Task: estimate the a search for hops corrected in HSE06 (with a learned potential, which alone relaxed some or all structures) result for Al4 F25 H7 Li20 (space group R3).
Answer: V_Li diffusion barrier E_mig for transport in all three directions at the HSE06 level 0.22 eV

Task: estimate the a search for hops corrected in HSE06 (with a learned potential, which alone relaxed some or all structures) result for Li4(BH4)(NH2)3 (space group I213).
Answer: V_Li diffusion barrier E_mig for transport in all three directions at the HSE06 level 0.40 eV

Q: What does a search for hops corrected in HSE06 (with a learned potential, which alone relaxed some or all structures) give for LiMnO2 (space group P21/c)?
A: The V_Li diffusion barrier E_mig for transport in all three directions at the HSE06 level is 0.91 eV.